1. Ag2CuAl4 (Imm2): EAM (force field) volume 16.1 Å³/atom
2. Ce2Pd4CuGa3 (P-4m2): PET-OMat-S (machine-learned potential) volume 18.9 Å³/atom
3. BaLaSr₂Zn (Cmcm): SevenNet-l3i5 (machine-learned potential) volume 43.3 Å³/atom
4. BaLaAl₂O₆ (P4/mmm): DFT-PBEsol volume 11.3 Å³/atom
5. SrCaHgAs₂ (Cmc2₁): DFT-PBEsol volume 25.7 Å³/atom
6. Mn4CoNi3 (Fmm2): DFT-PBEsol (remark: not the ground state; doubtful) volume 10.2 Å³/atom
7. SrZnIn₂Sn (I4mm): PET-OMat-S (machine-learned potential) volume 27.6 Å³/atom
8. Ir₃Si₂ (P3̄m1): DFT-PBEsol volume 14.0 Å³/atom
9. Ba₂Sn₃O₈ (C2/m): LAK volume 16.5 Å³/atom
10. FrPbBi (Imm2): PET-MAD-S 1.6 (machine-learned potential) (remark: doubtful: it relaxed to a cell whose proportions differ from the given one's by over 8%) volume 44.4 Å³/atom
11. CoAl (P2₁3): DFT-HSE06 volume 11.7 Å³/atom
12. In3GaTeSeS2 (Pm): DFT-r2SCAN (remark: doubtful: it relaxed to a cell whose proportions differ from the given one's by over 8%) volume 28.0 Å³/atom